DFT (r2SCAN) run on amorphous indium gallium zinc oxide with an atomic ratio of In:Ga:Zn = 1:3:6, Zn atom (bonded to 4 O; 3.16 Å from the defect) at an O vacancy (charge +2; the missing O was bonded to 1 In and 3 Zn; nearest metals Zn at 2.2 Å, In at 2.4 Å, Zn at 2.8 Å, Ga at 3.0 Å and Zn at 3.0 Å) (remark: such values missed their lab check; a learned potential made the glass) finished: ⁶⁷Zn quadrupolar coupling constant C_Q = 24.5 MHz, asymmetry parameter η of the electric field gradient tensor = 0.27
RPBE on rescaled PBEsol geometries run on Rh in Fm-3m, large monolayer island on the (111) surface, unreconstructed, Wulff shape at 0 K from the A step (close-packed, with a square microfacet), the B step (close-packed, with a triangular microfacet) and the open step along [11-2] (remark: the same calculation in r2SCAN+rVV10 missed its lab check) finished: island aspect ratio (maximum width/minimum width) = 1.15, A-step share of the island perimeter = 42 %, B-step fraction of the island perimeter = 58 %, open [11-2] step share of the island perimeter = 0.0 %
r²SCAN+rVV10//rev-vdW-DF2 run on AlF3 on the Al-terminated (110) surface of Al3Ti (remark: the same calculation in rev-vdW-DF2 missed its lab check) finished: adsorbate binding energy (negative = attractive) = -2.41 eV, formation energy relative to Al(s), HF(g) and H2(g) = -6.20 eV
hybrid DFT (HSE06) run on monoclinic HfO2 in P21/c, In on Hf's site, in its lowest form at each charge (remark: not checked against measurements) finished: relaxation volume of the defect with charge -1, electron chemical potential at the VBM = 3.5 Å³, trace of the relaxation volume tensor for q = -1, EF at the CBM = 3.5 Å³, strain derivative of the defect formation energy, dE_f/dε, for biaxial tension in the (001) plane, q = -1, EF at the VBM = -77 meV/%, strain derivative of the defect formation energy under uniaxial tension along [100], charge state -1, Fermi level at the VBM = -55 meV/%
DFT (r2SCAN) run on amorphous indium gallium zinc oxide with an atomic ratio of In:Ga:Zn = 5:1:6, O atom (bonded to 3 In and 1 Zn; 2.72 Å from the defect) at an O vacancy holding two H (charge 0; as two H on metals; the missing O was bonded to 1 In and 3 Zn; nearest metals Zn at 1.9 Å, Zn at 1.9 Å, In at 2.1 Å, Zn at 2.2 Å and In at 3.6 Å) (remark: not checked against measurements; a learned potential made the glass; with the core hole its sign may differ) finished: initial-state oxygen 1s core-electron binding energy minus its mean value in the film without defects = 0.09 eV, O 1s BE shift (initial state only, same atom, defective minus pristine) = 0.09 eV
HSE06 on r²SCAN geometries run on amorphous indium gallium oxide with an atomic In:Ga ratio of 1:2, O atom (bonded to 3 Ga; to 4 Ga without the defect; 2.96 Å from the defect) at interstitial H (charge +1; as a hydroxyl; nearest metals Ga at 2.5 Å, Ga at 2.6 Å, In at 2.7 Å, Ga at 2.7 Å and In at 2.9 Å) (remark: such values missed their lab check; a learned potential made the glass; includes a lasting rearrangement of the glass) finished: oxygen-17 quadrupolar coupling C_Q = 4.51 MHz
r²SCAN on r²SCAN+rVV10 geometries run on α-cristobalite SiO2(101) with 4.9 single silanols per nm², C atom (in C12H15HfO; bonded to 3 H and C; one of 2 alike) of the adsorbed product of the step O-Hf(MeCp)2(OMe)* + H2O → O-Hf(MeCp)2(OH)* + MeOH (earlier: Hf(MeCp)2Me(OMe) binds at O-H and loses Me as CH4), coverage 0.61 per nm² (remark: the product may have lower forms) finished: Bader atomic charge q(C) in the electronic ground state = 0.05 e, C Bader charge (core-hole state, incl. hole charge) = -1.12 e, adsorbate's uptake of Bader electrons in response to core ionisation (overstates the charge transfer) = 0.07, difference between the highest and lowest initial-state C 1s shifts of like atoms = 0.35 eV
PBE0-D3(BJ) run on gas-phase reaction VCl3(NEt2) → VCl3 + NEt2 finished: d(V-N) to the leaving ligand in the reactant = 1.782 Å, total WMBO to the leaving ligand = 1.25, relaxed bond stiffness (inverse compliance) of the bond being cleaved = 382 N/m, Σq_Bader over the atoms of the leaving ligand, reactant state = -0.18 e, De to unrelaxed fragments = 309 kJ/mol